gas-phase ion-pair dissociation e⁻ + GeF4(OH2) → GeF3(OH2)⁺ + F⁻ + e⁻; r²SCAN-D4//ωB97X-D3(BJ) (remark: not checked against measurements); thermodynamic energy threshold E_thr at 0 K: 9.66 eV
gaseous In(NMe3)⁻, triplet, anion of: (trimethylamine)indium; PBE0-D3(BJ)//ωB97X-D3(BJ) (remark: the singlet is spin-contaminated, so the true gap is probably about twice this; more diffuse functions might bind the anion more; the ion is at best metastable); S–T gap E_singlet − E_triplet (without ZPVE): 0.14 eV